Calculated properties

- K3Sc3PoSe5 (Cm), neutral missing Se atom, Se-rich limit: r2SCAN formation energy 4.60 eV
- IrCu2Zn(221) slab (P4/mmm): r2SCAN surface energy 1.96 J/m²
- ordered Ge0.5Si0.5(100) slab (P21): r2SCAN surface energy 1.27 J/m²
- Th3CO4 (R-3m): r2SCAN net magnetic moment 0.00 μB per atom
- LaCuO3 (R-3c): r2SCAN shear modulus 69 GPa, Young's modulus 184 GPa
- Co3SnBi (Pnma), (011) surface: r2SCAN adsorption energy of whole CO2 in r2SCAN -0.09 eV
- TlAgCd2Se4 (Pmn21): r2SCAN+rVV10 shear modulus 12 GPa, Young's modulus 34 GPa
- RbScZr2O2N2 (P63mc): r2SCAN volume 13.3 Å³ per atom